Calculated properties

Fe₃Ni₂ (C2/m), neutral V_Ni, 30-atom supercell; DFT (PBE); mean radial displacement of the defect's first coordination shell (positive outward) -0.022 Å; maximum host-atom displacement 0.045 Å